Simulation summary

mTASK run on (110) Al1 Ca3 Mg2 surface (space group No. 123), 8.1 Å film finished: workfunction = 2.8 eV
optPBE-vdW run on PuBr3 (space group Cmcm), sheet, 1 layer (remark: doubtful) finished: workfunction = 5.8 eV
PBEsol run on La2Cr2CSi2 (space group I4/mmm), (100) surface, 4.0 Å film finished: workfunction = 3.3 eV
r2SCAN run on (010) Bi1 Co1 Cu1 In1 surface (space group No. 26), 5.5 Å film (remark: doubtful) finished: workfunction = 4.4 eV
r2SCAN run on Co3 Cu1, (11-20)-oriented slab, about 7 Å thick ({110} on the underlying cubic axes), with Ag for the outermost Cu finished: workfunction = 4.4 eV
HSE03 run on Y2NiSi2 (space group C2/m), (010) surface, 8.3 Å film finished: workfunction = 3.6 eV
HSE06 run on Au5 La1 Y4, (110)-oriented slab, about 10 Å thick, with Cu for the outermost Au finished: workfunction = 3.1 eV
PBEsol run on (010) Ni3 Si4 surface (space group No. 12), 7.2 Å film finished: workfunction = 5.1 eV